Computed values

## C2H4 on Ru(0001)
rev-vdW-DF2 results
minimum bond length from adsorbed-species carbon to surface ruthenium: 2.19 Å
minimum bond length from adsorbed-species hydrogen to surface ruthenium: 1.97 Å
largest C-H bond length inside the adsorbate: 1.15 Å
adsorbate C–C bond length: 1.45 Å